compound, symmetry, case, method, remark, result
RbZnCrF6, P312, -, DFT (PBEsol), doubtful, electron effective mass m* 8.26 m_0
V3WCN2, Imm2, +2.4% biaxial strain in the (010) plane, DFT (PBEsol), -, volume 10.2 Å³/atom
Ba3ZrTi2O9, Amm2, -0.5% biaxial strain in the (001) plane, rigid-ion Morse (force field), doubtful, volume 13.4 Å³/atom
C₂₂H₂₅Br₂NO₂S₂Si, P-1, -, MACE-MPA-0+D3(BJ) (machine-learned potential), -, ΔH_f -0.23 eV per atom
Fe₅CoRh₂, I4/mmm, -0.75% biaxial strain in the (001) plane, rMS-RPBEl, -, density of states N(E) averaged over approximately E_F ± 0.2 eV 0.468 states/eV per atom; spin polarization around the Fermi energy -51.04 %; maximum atom-resolved spin moment 3.029 μB
LuPo, R-3m, -, DFT-LDA, -, calculated band-gap energy 0.00 eV
ZnSn₂O₅, C2/c, -, DFT (PBEsol), -, volume 13.8 Å³/atom
VMn₂Si, P4/mmm, +3% biaxial strain in the (001) plane, WC, -, local orbital moment on the most magnetic species 0.015 μB; elastic strain energy 25.73 meV atom⁻¹; mean in-plane normal stress in the tension-positive convention 12.20 GPa